Calculated properties

In2Ga2SSe3 (Pm), neutral Ga vacancy (next to 1 Ga, 2 S and 1 Se), 32-atom cell, from the pure elements by BEEF-vdW (remark: doubtful: it includes the strain energy of another functional's geometry) => formation enthalpy 2.49 eV
Ti4PdS8 (I-4m2), neutral sulfur vacancy (3-fold site), 26-atom supercell, referenced to the pure elements by hybrid DFT (HSE06) (remark: doubtful: it includes the strain energy of another functional's geometry) => formation enthalpy 2.09 eV
NbWIrO9 (P3), neutral oxygen vacancy (next to 1 Nb and 1 W), 36-atom supercell, referenced to the pure elements by DFT-PBEsol => formation enthalpy 0.63 eV
Rb2OsO2F4 (C2/m), neutral rubidium vacancy, 36-atom supercell, referenced to the pure elements by DFT-PBEsol => formation enthalpy 3.97 eV